Simulation summary

HfO2 (Pca21), Ta-Y pair (TaHf–YHf), charge +1, spin 1/2, about C1 symmetry, nucleus: Hf with 7 O at 2.03 to 2.28 Å, 4.53 Å from the atom with the most spin | r2SCAN on HSE06 geometries (remark: the electron may be partly the host's own) | spin density integrated over the atom's Voronoi cell: 0.000 electrons